DFT results

Cd5SSeTe3 (Cm) was studied in Stillinger-Weber (force field), where its volume equals 30.7 A^3/atom. Within r2SCAN+rVV10, GeSi13 (R3m) is found to have a volume of 20.2 A^3/atom. Within GGA-PBEsol, Zr2MoPd (Fm-3m) is found to have a volume of 17.8 A^3/atom. Within GGA-PBEsol, In2Ga3AsBi4 (R3m) is found to have a volume of 32.3 A^3/atom.